Simulation summary

[r2SCAN+rVV10] amorphous Y2Si2O7, one N2 molecule, at one cell's lowest site, centred 2.34 Å from the nearest atom of the undisturbed glass, closest contact N to O 2.45 Å (remark: not checked against measurements; a learned potential made the glass): dissolution energy (referenced to the free gas, negative if favorable) = 0.48 eV, ZPE correction to E_sol = 0.07 eV
[r2SCAN ΔSCF on r2SCAN+rVV10 geometries] chlorine-terminated monoclinic HfO2(-111) (2.3 terminal Cl/nm², 6.9 bridging Cl/nm²), O atom (bonded to H and C, and to Hf of the surface; donating an H bond to Cl) of intact adsorbed MeOH, at a coverage of 0.76/nm² (remark: its lab check passed, but had no case like this): BE(O 1s) relative to E_vac of the surface prior to adsorption (single-line experimental calibration) = 538.93 eV, oxygen 1s core-electron binding energy shift (ΔCEBE) from the same level in the substrate = 1.88 eV, initial-state O 1s chemical shift referenced to the substrate signal = 0.50 eV, final-state contribution to the O 1s core-level shift relative to the substrate peak = 1.38 eV
[RPBE//rev-vdW-DF2] N(ads) on Ru(0001) precovered by 1,3-cyclohexadiene at 1.9 molecules per nm², 1.59 nm² cell, chd: 1,3-cyclohexadiene (remark: the same calculation in rev-vdW-DF2 missed its lab check on clean surfaces): formation energy referenced to gas-phase NH3 and H2 = 0.17 eV
[rev-vdW-DF2] hydroxylated (101) face of α-cristobalite SiO2 with 4.9 OH nm⁻² present as single silanols, band of the O-H stretch of hydrogen-bonded OH bonded to Si (2 modes per cell) at the reacting site before the step Hf-O-H* + SiH(NMe2)3 → Hf-O-SiH(NMe2)2* + HNMe2 (earlier: HfCl4 binds at O-H and loses Cl as HCl, then H2O replaces the grafted group's Cl with OH, releasing HCl (three times)), computational cell 1.6 nm² in area: bond length averaged over the stretching bonds = 0.995 angstrom
[r2SCAN+rVV10] Si0.5Ge0.5(100), with OH on each dimer's Si and H on its Ge, on alternate sides of the row, etch step (*Ge)(*GeH)(*Si)Si(OH) + HF(g) + HF(g) → (*Ge)(*GeH)(*Si)SiF + HF(g) + H2O(g) (HF replacing OH, with a second HF as the proton's relay), at a site where one Si atom starts bonded to O at 1.66, Si at 2.37, Ge at 2.39, Ge at 2.46 Å, 1.22 nm² cell (remark: one random arrangement of the alloy): zero-point vibrational energy correction to the barrier from the adsorbed state = -0.04 eV, ZPVE correction to the saddle-point energy relative to isolated reactants = 0.13 eV, ΔZPE for co-adsorbing both reactant molecules prior to reaction = 0.16 eV, ΔE_ZPE for the reaction, from isolated reactants to isolated products = 0.02 eV
[r2SCAN] F-43m AlSb host with silicon incorporated at 3.12% of the antimony lattice positions (5.4×10²⁰ cm⁻³), non-SOC calculation, ordered array of charge-neutral dopants, undoped r2SCAN+rVV10 cell parameters (remark: not checked against measurements): ε_v − ε_F = 0.171 eV, Fermi level position below the conduction band minimum = 1.613 eV
[r2SCAN] alpha-quartz GeO2, Al-for-Ge substitution complexed with an Y-for-Ge substitution (AlGe–YGe), q = 0: q_Bader(O) for one atom 3.1 Å from the defect center = -1.43 e, q_Bader(O) for one atom 3.2 Å from the defect center = -1.43 e, O QTAIM charge (single atom, 3.8 Å from the defect centre, lower-valued of 2 site types there) = -1.41 e, Bader charge on a single O atom at 3.8 Å from the defect centre, the higher of 2 distinct values there = -1.26 e, O QTAIM charge (single atom, 3.9 Å from the defect centre, lower-valued of 2 site types there) = -1.31 e, Bader charge on a single O atom at 3.9 Å from the defect centre, the higher of 2 distinct values there = -1.24 e
[PBEsol on rescaled r2SCAN geometries] VSi2 (P6_222, No. 180), freestanding [2-1-10]-oriented nanowire, 1.17 nm in diameter,, periodic V13Si26 cell of 39 atoms, current parallel to the wire, at 300 K (remark: not checked against measurements; partly reconstructed from the ideal cut): ballistic conductance at -0.2 eV relative to the Fermi level = 4.29 G₀, ballistic conductance at -0.1 eV relative to the Fermi level = 4.16 G₀, ballistic conductance at +0.1 eV relative to the Fermi level = 3.02 G₀, ballistic conductance at +0.2 eV relative to the Fermi level = 3.38 G₀